Computed values

## rhombohedral AcCsO₂ (space group No. 166)
r²SCAN results
splitting of the top two valence bands: 0.09 eV

## monoclinic C₆H₁₆Br₄N₂Pb (space group No. 14)
r²SCAN+rVV10 results
mean Bader charge on nitrogen atoms: -1.14 e
mean Bader charge on hydrogen atoms: 0.22 e
mean Bader charge on lead atoms: 1.19 e
mean Bader charge on carbon atoms: 0.04 e
mean Bader charge on bromine atoms: -0.68 e

## orthorhombic CoTaTi (space group No. 69)
r²SCAN results
N(E_F): 0.88 per eV per atom

## monoclinic C₁₄H₄N₂O₈Pb₂ (space group No. 15)
r²SCAN+rVV10 results
elastic constant C44: 6.1 GPa
elastic constant C55: 6.8 GPa
elastic constant C66: 16.7 GPa
elastic constant C15: -0.9 GPa
elastic constant C25: 0.3 GPa
elastic constant C35: -1.8 GPa

## Fr2CeAgCl6 (space group Fm-3m)
r²SCAN+U results
VB1–VB2 splitting in the spin channel of the VBM: 1.04 eV
separation of the valence-band edges of the two spin channels: 1.01 eV

## tetragonal Ni₁₂Sn₃W (space group No. 123)
r²SCAN results
tungsten 5d occupation number per atom: 5.0
W 5d-band center vs. E_F (occupied states): -4.17 eV
nickel 3d occupation number per atom: 8.9
Ni 3d-band center vs. E_F (occupied states): -2.22 eV
tin 5s occupation number per atom: 1.4
Sn 5s-band center vs. E_F (occupied states): -8.88 eV

## hexagonal B₄NbU (space group No. 191)
r²SCAN results
N(E_F) with SOC: 0.35 per eV per atom

## rhombohedral Ir₂O₁₂S₃ (space group No. 148)
r²SCAN results
B_0: 79 GPa